Simulation summary

At the MACE-MPA-0 (machine-learned potential) level, NiVO4 (C2/m) (+3% uniaxial strain along [010], other dimensions held) shows a strain energy of 7.776 meV per atom and an applied uniaxial stress (σ > 0 for tension) of 6.685 GPa. At the HSE06 level, La3Te4 (I-43d) (+2% uniaxial strain along [110]) shows a computed band gap of 0.00 eV.